Simulation summary

| compound | case | theory | remark | nuclear quadrupole coupling constant C_Q of ¹⁷O [MHz] |
|---|---|---|---|---|
| InGaZnO₄ (amorphous) | O atom (bonded to 1 In and 2 Ga; 2.83 Å from the defect) at an O vacancy holding two H (charge 0; as two H on metals; the missing O was bonded to 2 In and 1 Ga; nearest metals In at 2.0 Å, Ga at 2.0 Å, In at 2.9 Å, Ga at 3.6 Å and Ga at 3.9 Å) | HSE06 on r2SCAN geometries | such values missed their lab check; a learned potential made the glass; includes a lasting rearrangement of the glass | 6.56 |